Computed values

Formula; Case; Theory; Remark; Result
a single Cu adatom on W(110) under 3% of biaxial compression; -; RPBE; not checked against measurements; hopping barrier along the easiest diffusion direction 0.245 eV
acetone adsorbed on TiN(111), with a full layer of NH in the places of the next N; coverage 1.08 per nm², intact; rev-vdW-DF2; "not checked against measurements; an idealized termination"; Ead (negative values indicate attraction to the surface) -0.36 eV
bare (111) face of copper; "reaction HfCp(NMe2)3 → C11H22HfN3* + H* (by C-H scission; HfCp(NMe2)3 = (cyclopentadienyl)tris(dimethylamido)hafnium) at a full inhibitor layer of benzenethiol (bound by PhSH → C6H5S* + ½ H2; 5.4 per nm²), less one molecule per cell,, surface cell area 1.48 nm²"; optB88-vdW//r2SCAN+rVV10; "not checked against measurements; a higher saddle may lie on the way; a surface atom is drawn up, over an unknown barrier; an unconfirmed saddle"; "apparent barrier (transition state vs. separated reactants) 1.91 eV; activation barrier relative to the adsorbed state 2.78 eV; change in transition-state energy on inhibition, inhibited minus uninhibited, most favourable site on each surface 2.44 eV"
ferroelectric Pca21-phase Hf₀.₅Zr₀.₅O₂ with uncompensated V_O (1.56% of O sites); Hf₁₆Zr₁₆O₆₃ SQS (one configuration), (001) film, in-plane strain 0% biaxial, single domain, long axis labelled 1, polarization axis labelled 3 with its sense taken from the fluorite parent; r2SCAN+rVV10; not checked against measurements; effective piezoelectric coefficient d33,f of a clamped film along the film normal -4.54 pm/V